Compound, Symmetry, Case, Functional, Remark, Result
clean (111) surface of copper, -, "N atom (in C6H18N3Ti; bonded to 2 C and Ti; one of 3 alike) of the adsorbed product of the step Ti(NMe2)4 → Ti(NMe2)3* + NMe2*, coverage 1.14 per nm²", r2SCAN ΔSCF on r2SCAN+rVV10 geometries, "its lab check passed, but had no case like this; the product may have lower forms", BE(N 1s) relative to the Fermi edge with single-line experimental calibration 398.06 eV
bcc elemental iron, Im-3m, substitutional Be, RPBE, this method missed its lab check, "hydrostatic strain-induced shift in formation energy at ΔV/V = -1.5% -21 meV; hydrostatic strain-induced shift in formation energy at ΔV/V = +1.5% 14 meV; change in defect formation energy at -2% biaxial strain in the (110) plane -43 meV; change in defect formation energy at +2% biaxial strain in the (110) plane 16 meV; strain-induced shift in formation energy, uniaxial stress along [100], ε = -1% -7 meV; strain-induced shift in formation energy, uniaxial stress along [100], ε = +1% 1 meV"
alpha-aluminum(III) oxide, R-3c, "C at the O position, charge -1, spin 1/2, about C2 symmetry, nucleus: O with 4 Al at 1.80 to 2.09 Å, 2.64 Å from the atom with the most spin, mean of 2 alike", r2SCAN on HSE06 geometries, "the sign means little, as η is near 1", ¹⁷O quadrupolar coupling constant CQ -1.86 MHz
aqueous oxidation of the Si-Si bond of Si(SiH3)(SnH3)(OH)-SiH3 (a cluster model of SiGeSn) by HO2⁻, -, "3 further explicit waters, etchant at 1 mol/L, multistep oxidation", r2SCAN-D4/SMD//B3LYP-D4, this method missed its lab check, Gibbs energy change ΔG for forming the prereaction complex from the separated reactants at 25 °C -22.0 kJ/mol; Gibbs free energy of the first transition state (Si-O bond formation) relative to the separated reactants at 25 °C 21.3 kJ/mol; Gibbs free energy of the intermediate (bond intact) relative to the separated reactants at 25 °C 4.1 kJ/mol; relative free energy ΔG of transition state 2 (3 H transfers accompanying Si–O formation and rupture of Si–Si and O–O) at 25 °C with the separated reactants taken as zero -1.0 kJ/mol; free energy of the product complex with respect to the isolated reactants at 25 °C -518.3 kJ/mol